Computed values

Crystal  Space group  System  Theory  Remark  Result
aqueous cleavage of the Si-C bond of Si(OH)3-CH=CH2 (a cluster model of a low-k film, as made or after a plasma) by HF  -  with 3 extra explicit water molecules and 1 M etchant, via an associative route  LC-ωPBE-D3(BJ)/SMD//B3LYP-D4  this method missed its lab check  ΔG of the reactant complex vs. separated reactants (25 °C) 19.3 kJ mol⁻¹; G<sub>rel</sub> of the Si–F bond-forming, H-transfer transition state TS1 (25 °C, zero at separated reactants) 63.6 kJ mol⁻¹; Gibbs energy of the addition intermediate at 25 °C measured from the isolated reactants 58.7 kJ mol⁻¹; Gibbs energy of the Si–C cleavage/H-transfer transition state (TS2) at 25 °C measured from the reactants at infinite separation 140.7 kJ mol⁻¹; product-complex free energy at 25 °C, referenced to the free reactants -90.7 kJ mol⁻¹
α-cristobalite SiO<sub>2</sub>(101) surface with 4.9 single silanol groups per nm²  -  band of the twist of CH2 bonded to C and N (mixed with the rock of CH3 bonded to C; the lower in wavenumber of 2 such; one mode per cell) at the reacting site after the step O-H* + Hf(NEtMe)4 → O-Hf(NEtMe)3* + HNEtMe, simulation cell of 1.6 nm²  r²SCAN+rVV10  the product may have lower forms  relative weight of the specified vibration in the band 74 %
cubic Y<sub>2</sub>O<sub>3</sub>  -  interstitial F  DD-RSH-CAM  a lower state may be missing; the guest may have taken a host atom's site; the host's gap may be too wide; this method missed its lab check  (1+/1-) thermodynamic transition level above the valence band edge 2.32 eV; (1+/1-) thermodynamic transition level below the conduction band edge 4.76 eV
interstitial H in amorphous InGaZnO<sub>4</sub> (cooling rate of 270 × 10¹² K/s)  -  realization no. 5 of the 168-atom cell  r²SCAN + transition-state theory  a learned potential made the glass; not checked against measurements  H/D diffusivity ratio, D<sub>H</sub>/D<sub>D</sub>, at 100 °C 2.5; H/D diffusivity ratio, D<sub>H</sub>/D<sub>D</sub>, at 200 °C 1.9; H/D diffusivity ratio, D<sub>H</sub>/D<sub>D</sub>, at 300 °C 1.7; H/D diffusivity ratio, D<sub>H</sub>/D<sub>D</sub>, at 400 °C 1.5
AlCl3 adsorbed on amorphous Al2O3 with 7.2 F per nm²  -  coverage 0.90 per nm², intact  rev-vdW-DF2//r²SCAN+rVV10  not checked against measurements; one small patch, and a learned potential made the glass; counts from the monomer, though the vapour can be largely dimers; the surface is metastable, as it has a lower form; a bond of the surface opens  ΔE<sub>ads</sub> (negative means binding) -1.74 eV
the gas-phase reaction CH3C(O)CHCCH2 → CH3CO + CH2CCH  -  -  CCSD(T)//PBE0-D3(BJ)  not checked against measurements  enthalpy change for the reaction at 298 K 315.9 kJ mol⁻¹
clean W(110) surface  -  (cyclopentadienyl)tris(dimethylamido)hafnium adsorbed on a full inhibitor layer of hexanethiol (bound by HexSH → C6H13S* + ½ H2; 6.1 per nm²), less one molecule per cell,, supercell area of 1.48 nm²  optB88-vdW//r²SCAN+rVV10  not checked against measurements; the reference layer relaxed to a lower form  non-dissociative adsorption energy (negative if bound) -1.04 eV
the reaction acac* + NH3* → Hacac* + NH2* on Ru(0001)  -  Hacac: acetylacetone (enol), acac: acetylacetonate  harmonic transition-state theory on r²SCAN+rVV10//rev-vdW-DF2  the same calculation in rev-vdW-DF2 missed its lab check on barriers  log10 of the reverse reaction rate per site in s⁻¹ at unit coverages and 300 °C 7.5
otherwise hydrogen-saturated 2×1 silicon (001) surface  -  band of the Ge-Si stretch of SiH3 bonded to Ge (one mode per cell) at the reacting site after the step SiH3CH3(g) → SiH3* + CH3* (at the two atoms of one dimer (bare Ge and bare Ge)), simulation cell of 2.4 nm²  GGA-PBEsol  the product may have lower forms  average length of the bonds undergoing the stretching vibration 2.374 Å
amorphous HfO<sub>2</sub> surface with an OH density of 6.7 nm⁻²  -  reaction [C4H9S]* + HfCl4 → Cl* + [C4H9S]HfCl3 at a full inhibitor layer of butanethiol (bound by BuSH + OH* → C4H9S* + H2O; 3.3 per nm²), supercell area of 1.19 nm²  HSE06-D3(BJ)//r²SCAN+rVV10  not checked against measurements; one patch of a glass that a learned potential made  E(separated products) − E(separated reactants) 0.39 eV
gaseous BCl2Br  -  name: bromodichloroborane  ωB97M-V//ωB97X-D3(BJ)  -  cation relaxation energy (E<sub>relaxed</sub> − E<sub>neutral</sub> geometry) -0.24 eV
a-InZnO (In:Zn = 1:1)  -  O atom (bonded to 4 In; 2.73 Å from the defect) at interstitial H (charge -1; as a hydroxyl; nearest metals Zn at 2.0 Å, In at 2.4 Å, In at 2.7 Å, In at 2.7 Å and In at 3.0 Å)  HSE06 on r²SCAN geometries  such values missed their lab check; a learned potential made the glass; metals trap two of the electrons, and in HSE06 such forms are almost never as stable as charge +1  C_Q (e²qQ/h) of ¹⁷O -2.41 MHz
lone magnesium adatom on suspended monolayer 1H-WSe<sub>2</sub> with one oxygen dopant replacing an Se atom of the upper face  -  adsorbed from above, 81-atom sheet supercell  r²SCAN+rVV10  -  energy of the highest occupied state referenced to the atom-side vacuum level -4.38 eV; bottom empty electronic level, measured from the vacuum level on the side where the atom sits -3.72 eV
bixbyite In2O3  Ia-3  C on O's site next to interstitial H, charge +1, atom: In with 1 C at 2.09 Å and 5 O at 2.11 to 2.57 Å, 2.1 Å from the defect  HSE06 ΔSCF on r²SCAN geometries  such values missed their lab check, which had only other elements  indium 3d core-electron binding energy minus its value at the same site in the defect-free lattice 0.01 eV; In 3d core-level binding energy shift relative to the average over In sites in the perfect crystal 0.03 eV
In-Ga-Zn oxide (amorphous, 10:1:1 metal atomic ratio)  -  O atom (bonded to 3 In and 1 Zn at 2.07 to 2.34 Å), defect-free quenched configuration #3  LAK on r²SCAN geometries  such values missed their lab check; a learned potential made the glass; the sign means little, as η is near 1  C_Q (e²qQ/h) of ¹⁷O -1.41 MHz
the reaction CHCO* → CHC* + O* on Ir(111)  -  -  RPBE//rev-vdW-DF2  not checked against measurements  ΔE<sub>rxn</sub> (species adsorbed separately) 0.95 eV
amorphous Ga-Zn oxide (Ga:Zn = 1:2)  -  Zn atom (bonded to 3 O; to 4 O without the defect; 2.36 Å from the defect) at an O vacancy (charge +2; the missing O was bonded to 1 Ga and 3 Zn; nearest metals Ga at 2.1 Å, Zn at 2.2 Å, Zn at 2.4 Å, Zn at 3.1 Å and Zn at 3.1 Å)  LAK on r²SCAN geometries  such values missed their lab check; a learned potential made the glass  nuclear quadrupole coupling constant C_Q of ⁶⁷Zn 53.2 MHz
(21-32) twin plane in WC-type WC  -  -  r²SCAN  not checked against measurements  interfacial work of separation 5.07 J/m2
solution equilibrium C<sub>7</sub>H<sub>6</sub>O<sub>3</sub> ⇄ C<sub>7</sub>H<sub>5</sub>O<sub>3</sub>⁻ + H⁺ (solvent: water)  -  ligand, in any protonation state: salicylate  PBE0-D3(BJ)/SMD//B3LYP-D4 with no outer waters and a literature proton hydration energy  the same calculation in ωB97M-V/SMD missed its lab check; the method's mean absolute error on like measurements is 3.8 log units  pKa value at 25 °C 5.2
gas-phase reaction B(NH2)(NMe2)2 → B(NH2)(NMe2) + NMe2  -  -  a collision-limit estimate on ωB97M-V//PBE0-D3(BJ)  not checked against measurements  upper limit of log10 k∞ (k∞ in s⁻¹) at 200 °C -30.7; upper limit of log10 k∞ (k∞ in s⁻¹) at 300 °C -21.8; upper limit of log10 k∞ (k∞ in s⁻¹) at 400 °C -15.6
PH<sub>3</sub> adsorbed at the (011) face of IrSi with Si termination (axis convention b < a < c)  -  -  rev-vdW-DF2  -  minimum bond length from adsorbed-species phosphorus to surface iridium 2.26 Å; longest P–H bond in the adsorbed species 1.43 Å
WS<sub>2</sub>  -  recoil event initiated on the sulfur sublattice, 2H polytype, bonded to 3 W, 150-atom cell at 0 K, at r2SCAN+rVV10's lattice, kicked about 3° off the line of one of its bonds, away from that neighbour, 98° from pointing at a bonded neighbour, 133° from the c axis, on a line that passes 0.3 Å from the S atom 4.8 Å ahead, one trajectory after a recoil of 9.95 eV  r²SCAN molecular dynamics  -  potential energy increase ΔU with respect to the ideal lattice after 4.23 fs 0.59 eV; potential energy increase ΔU with respect to the ideal lattice after 5.73 fs 0.97 eV; potential energy increase ΔU with respect to the ideal lattice after 8.83 fs 1.90 eV; potential energy increase ΔU with respect to the ideal lattice after 12.12 fs 2.94 eV; potential energy increase ΔU with respect to the ideal lattice after 17.55 fs 4.54 eV; potential energy increase ΔU with respect to the ideal lattice after 26.18 fs 6.42 eV
AlN  -  vanadium on the Al site, neutral defect with 2 unpaired electrons, concentration 1 × 10²⁰ cm⁻³, directionally averaged  r²SCAN + T-matrix and Boltzmann transport  this method missed its lab check; leaves out scattering by the defect's spin or reorientation  thermal conductivity (lattice part, 200 K) 304 W/(m·K); thermal conductivity (lattice part, 400 K) 143 W/(m·K); thermal conductivity (lattice part, 600 K) 96.0 W/(m·K)
acetic acid adsorbed on hydroxylated hexagonal La2O3(0001), with 10.0 OH per nm²  -  coverage 0.83 per nm², reacted: split into C2H3O2 (on La) and H (on O), 1 O-H bond opened  r²SCAN+rVV10  not checked against measurements; one of several forms of this termination; the surface is metastable, as it has a lower form; other products may be lower  reactive chemisorption energy, gas-phase reference (negative = exothermic) -1.98 eV
CH<sub>3</sub>CHCH<sub>3</sub> adsorbed on the N/Ti termination of TiN(100)  -  -  rev-vdW-DF2  this method missed its lab check  formation energy relative to CH<sub>4</sub>(g) and H<sub>2</sub>(g) 1.81 eV
gaseous SiCl(OMe)2  -  name: chlorodimethoxosilicon  ωB97M-V without VV10//ωB97X-D3(BJ)  -  permanent dipole moment (PDM) 0.65 D
the first transition state in the aqueous cleavage of the Si-H bond of SiH(SiH3)2-H (a cluster model of silicon) by HF2⁻  -  no further explicit waters, etchant at 1 mol/L, associative path; at this point: Si-F forms  B3LYP-D4/C-PCM  -  Si(central)–H(leaving) bond length 1.497 Å; magnitude of the imaginary frequency ν‡ 92 1/cm; internuclear distance of the nascent Si–F bond 1.817 Å; ∠(incoming group···central atom–leaving group) 89 °
Pd (111)  -  -  RPBE  the slab's magnetism may be an artefact  vacuum work function 5.04 eV
Mo(C<sub>6</sub>H<sub>6</sub>)<sub>2</sub>(s)  -  molecular crystal, space group Pa-3, 4 formula units per primitive cell, hypothetical packing copied from the Cr analogue  rev-vdW-DF2  the crystal wasn't fully relaxed  Mo-C bond length (avg.) 2.281 Å; intermolecular d<sub>min</sub>(C···H) 2.81 Å; closest approach of hydrogen atoms in different molecules 2.31 Å; closest approach of carbon atoms in different molecules 3.77 Å
a-Si<sub>3</sub>N<sub>4</sub> with 4.3 NH<sub>2</sub>/nm² and 4.3 NH/nm²  -  reaction N-H* + SiMe(NMe2)3 → N-SiMe(NMe2)2* + HNMe2 (SiMe(NMe2)3 = tris(dimethylamino)(methyl)silane), supercell area of 1.16 nm²  optB88-vdW//r²SCAN+rVV10  r2SCAN+rVV10 missed its lab check on barriers; its edge-sharing tetrahedra may be unusually reactive; one patch of a glass that a learned potential made; the slab has a lower form  activation barrier from the adsorbed state 1.51 eV; ΔE‡ relative to the separated reactants 0.56 eV
dissociation of an isolated LaO(OH) molecule into La(OH) and O⁻ upon capture of a free electron  -  -  B2GP-PLYP-D3(BJ)//ωB97X-D3(BJ)  not checked against measurements  thermochemical onset at 0 K 5.74 eV